{"formula": "InGaZnO4 in a low-density amorphous state at 5.53 g/cm³", "case": "Zn atom (bonded to 4 O at 1.91 to 2.11 Å), defect-free, quenched sample 3", "xc": "r2SCAN with semicore states", "remark": "such values missed their lab check; a learned potential made the glass; the sign means little, as η is near 1", "quadrupole coupling C_Q of ⁶⁷Zn [MHz]": 22.7}
{"formula": "VCp2 adsorbed on α-cristobalite SiO2(101) with 4.9 single silanols per nm²", "case": "coverage 0.61 per nm², intact", "xc": "rev-vdW-DF2//r2SCAN+rVV10", "remark": "the same calculation in r2SCAN+rVV10 missed its lab check", "adsorption energy (negative if bound) [eV]": -0.59}
{"formula": "reaction Ru(Me-amd)2* → Ru(CH3NC(CH3)NCH2)(Me-amd)* + H* on Ru(0001)", "case": "Me-amd: N,N'-dimethylacetamidinate", "xc": "RPBE//rev-vdW-DF2", "activation barrier from the adsorbed reactant [eV]": 0.57}
{"formula": "freestanding (010)-oriented monoclinic HfO2 (P21/c) thin film with a thickness of 6 cation layers", "case": "with 1 × (O added as a peroxide) on each face per 26 Å² cell", "xc": "LDA on r2SCAN+rVV10 geometries", "remark": "not checked against measurements", "surface energy (mean of both faces, relative to the crystal and free O2 at 0 K) [J/m2]": 1.43, "energy relative to the bulk monoclinic (P21/c) phase and free O2 at 0 K [meV per cation]": 392.6, "energy change from the bare film (per O added as a peroxide, taking up O2, negative if favorable) [eV]": -0.494, "magnitude of the difference between its faces' vacuum levels [eV]": 0.00}
{"formula": "otherwise H-covered Si(001)-2×1", "case": "band of the antisymmetric deformation of SiH3 bonded to Si (4 modes per cell) at the reacting site after the step Si2H6(g) → SiH3* + SiH3* (at the two atoms of one dimer (bare Si and bare Si)), 2.4 nm² cell", "xc": "r2SCAN+rVV10", "remark": "not checked against measurements; this method's intensities are noisy on Si and Ge, and weak ones by twofold or more; the product may have lower forms", "infrared intensity (per cell, field normal to the surface) [km/mol]": 3.6}